Computed values

r2SCAN meta-GGA gives the (4,4) quadruple Shockley-type stacking fault on (0001) in SiC (silicon carbide) (space group No. 186) (4H polytype, Zhdanov symbol read in the direction of the Si-terminated face) an expansion normal to the fault of -0.015 Å and a step in an electron's potential energy across the fault (going towards the cation face) of -0.257 eV. r2SCAN meta-GGA gives the APB on (110) in AlSb (aluminum antimonide) (space group No. 216) (after in-plane translation away from the ideal configuration, under 2% in-plane biaxial compression) an expansion normal to the fault of 0.064 Å. r2SCAN meta-GGA gives the (111) nanotwin three interplanar spacings thick in BN (boron nitride) (space group No. 216) (both boundaries taken together) an expansion normal to the fault of 0.037 Å and a step in an electron's potential energy across the fault (going towards the cation face) of 0.083 eV. r2SCAN meta-GGA gives the APB on (110) in ZnTe (zinc telluride) (space group No. 216) (n = 10×10²⁰ cm⁻³) an expansion normal to the fault of 0.207 Å. r2SCAN meta-GGA predicts that the superlattice intrinsic stacking fault (SISF) on (111) in TiAl (titanium aluminide) (space group No. 123) (translation 1/6[112̄], biaxial ε∥ = −2% (compressive)) (remark: rough) has an expansion normal to the fault of -0.01 Å. r2SCAN meta-GGA gives the (111) nanotwin three interplanar spacings thick in BeSe (beryllium selenide) (space group No. 216) (both boundaries taken together) an expansion normal to the fault of 0.034 Å and a step in an electron's potential energy across the fault (going towards the cation face) of -0.011 eV. r2SCAN meta-GGA predicts that the antiphase boundary on (110) in InAs (space group F-43m) (after sliding sideways from the ideal structure, with 2×10²⁰ free electrons per cm³) has an expansion normal to the fault of 0.04 Å. r2SCAN meta-GGA predicts that the I2-type BSF on (0001) in Zr (zirconium) (space group No. 194) (3% tensile strain normal to the plane, including the work done against the constant normal stress) (remark: rough) has an expansion normal to the fault of 0.06 Å. r2SCAN meta-GGA gives the half-slipped configuration for 1/6[112̄] slip on (111) in a random fcc Ag₀.₈₃₃Mg₀.₁₆₇ alloy (segregation-free) (remark: rough) an expansion normal to the fault of 0.07 Å. r2SCAN meta-GGA gives the intrinsic stacking fault on (111) in a random diamond-cubic Si0.5Ge0.5 alloy (segregation-free) an expansion normal to the fault of 0.038 Å. r2SCAN meta-GGA predicts that the (111) coherent twin boundary with an anion twin plane in HfC (hafnium monocarbide) (space group No. 225) (remark: rough) has an expansion normal to the fault of 0.20 Å. r2SCAN meta-GGA predicts that the intrinsic-type stacking fault on the (111) plane of ZnS (zinc(II) sulfide) (space group No. 216) (p = 2×10²⁰ cm⁻³) has an expansion normal to the fault of 0.023 Å. r2SCAN meta-GGA gives the intrinsic-type stacking fault on the (111) plane of GaAs (gallium(III) arsenide) (space group No. 216) (biaxially compressed by 2% in the plane) an expansion normal to the fault of 0.023 Å and a step in an electron's potential energy across the fault (going towards the cation face) of -0.011 eV. r2SCAN meta-GGA gives the APB on (110) in ZnSe (zinc(II) selenide) (space group No. 216) (offset in-plane from the ideal structure, free-hole density nh = 2×10²⁰/cm³) an expansion normal to the fault of 0.141 Å. r2SCAN meta-GGA predicts that the intrinsic stacking fault on the (111) plane of an fcc Al₀.₉₁₇Ag₀.₀₈₃ random solid solution (segregation-free) (remark: rough) has an expansion normal to the fault of 0.07 Å. r2SCAN meta-GGA predicts that the I2-type BSF on (0001) in ZnO (zinc(II) oxide) (space group No. 186) (n = 10×10²⁰ cm⁻³) has an expansion normal to the fault of 0.02 Å. r2SCAN meta-GGA gives the CTB on (111) in Cu (copper) (space group No. 225) (2% biaxial tensile strain in the plane) (remark: rough) an expansion normal to the fault of 0.01 Å. r2SCAN meta-GGA gives the four-layer cubic inclusion on (0001) in CdS (cadmium(II) sulfide) (space group No. 186) (both boundaries taken together) an expansion normal to the fault of 0.022 Å and a step in an electron's potential energy across the fault (going towards the cation face) of -0.157 eV. r2SCAN meta-GGA gives the extrinsic SF on (111) in InP (indium(III) phosphide) (space group No. 216) an expansion normal to the fault of 0.016 Å and a step in an electron's potential energy across the fault (going towards the cation face) of 0.030 eV. r2SCAN meta-GGA gives the (111) intrinsic SF in a zincblende Zn₀.₈₃₃Be₀.₁₆₇Se mixed crystal with randomly distributed alloy atoms (segregation-free) an expansion normal to the fault of 0.025 Å. r2SCAN meta-GGA predicts that the APB on (110) in AlAs (aluminum arsenide) (space group No. 216) (electron-doped to 2×10²⁰ free carriers/cm³, after lateral sliding from ideal registry) has an expansion normal to the fault of 0.106 Å. r2SCAN meta-GGA predicts that the CTB on (111) in CdTe (cadmium telluride) (space group No. 216) (ortho-twin) has an expansion normal to the fault of 0.011 Å and a step in an electron's potential energy across the fault (going towards the cation face) of 0.008 eV. r2SCAN meta-GGA gives the stacking fault on (0001) in VSi2 (space group P6222) (with a shift of 1/6[2-1-10]) (remark: rough) an expansion normal to the fault of 0.08 Å. r2SCAN meta-GGA predicts that the (101̄0) inversion domain boundary with the IDB* structure in GaN (gallium(III) nitride) (space group No. 186) (2% biaxial tensile strain in the plane) has an expansion normal to the fault of 0.034 Å. r2SCAN meta-GGA gives the coherent twin boundary on (112) in W (space group Im-3m) (under 3% compressive strain along the plane's normal, counting the work against that constant stress) (remark: rough) an expansion normal to the fault of 0.08 Å. r2SCAN meta-GGA predicts that the intrinsic stacking fault on (111) in a random fcc Cu0.667Zn0.333 alloy (without segregation) (remark: rough) has an expansion normal to the fault of -0.02 Å. r2SCAN meta-GGA predicts that the CTB on (111) in GaP (gallium(III) phosphide) (space group No. 216) (rotation twin, 3% compression along the plane normal, enthalpy at that constant normal stress) has an expansion normal to the fault of 0.023 Å and a step in an electron's potential energy across the fault (going towards the cation face) of -0.006 eV.